Computed values

GGA-PBEsol predicts that BeLiAs [No. 186] has an energy of formation of -0.48 eV per atom.
r²SCAN predicts that AuCu₂La₄Ge [No. 25] has an energy of formation of -0.52 eV per atom.
vdW-DF3-opt2 predicts that PbCdSTe [P3m1] has an energy of formation of -0.36 eV per atom.
HSE predicts that Al₄AgNi₂Ru [No. 123] has an energy of formation of -0.55 eV per atom.
GGA-PBEsol gives BeMgPN₃ [No. 8] an energy of formation of -1.00 eV per atom.
SevenNet-0 (machine-learned potential) gives CuWTa₂ [No. 225] an energy of formation of 0.08 eV per atom.
GGA-PBEsol gives ordered MgZnSn₀.₅Ge₀.₅O₄ [No. 12] an energy of formation of -1.99 eV per atom.
SevenNet-l3i5 (machine-learned potential) predicts that TaSi₂C₃ [No. 119] has an energy of formation of -0.06 eV per atom.